Calculated properties

We ran HSE06 with spin-orbit coupling where it matters, at 300 K on Cd₄Te₃S (space group P4̄3m, #215) and found that its density-of-states mass of the holes in HSE06 is 0.91 mₑ. We ran HSE06 with spin-orbit coupling where it matters, at 300 K on Ga₂SnTe (space group I4̄2d, #122) and found that its density-of-states mass of the holes in HSE06 is 0.50 mₑ. We ran HSE06 with spin-orbit coupling where it matters, at 300 K on Ag₂CdSnSe₂S₂ (space group C2, #5) and found that its density-of-states mass of the holes in HSE06 is 0.84 mₑ. We ran HSE06 with spin-orbit coupling where it matters, at 300 K on ZnGa₂GeN₄ (space group I4̄2m, #121) and found that its density-of-states mass of the holes in HSE06 is 1.27 mₑ. We ran HSE06 with spin-orbit coupling where it matters, at 300 K on FeSbSe (space group P2₁/c, #14) and found that its density-of-states mass of the holes in HSE06 is 2.17 mₑ. We ran HSE06 with spin-orbit coupling where it matters, at 300 K on Zn2SnGeAs4 (space group I-4) and found that its density-of-states mass of the holes in HSE06 is 0.53 mₑ. We ran HSE06 with spin-orbit coupling where it matters, at 300 K on chalcopyrite BeSiAs2 (space group I-42d) and found that its density-of-states mass of the holes in HSE06 is 0.56 mₑ. We ran HSE06 with spin-orbit coupling where it matters, at 300 K on monoclinic Cu2GeS3 (space group Cc) and found that its density-of-states mass of the holes in HSE06 is 1.19 mₑ. When Hg2Cd3SeS4 (space group I-4m2) is calculated with HSE06 with spin-orbit coupling where it matters, at 300 K, the density-of-states mass of the holes in HSE06 is 1.18 mₑ. When HfZr₂N₄ (space group Pnma, #62) (carriers: holes) is calculated with HSE06 with spin-orbit coupling where it matters, at 300 K, the density-of-states mass of the holes in HSE06 is 0.79 mₑ.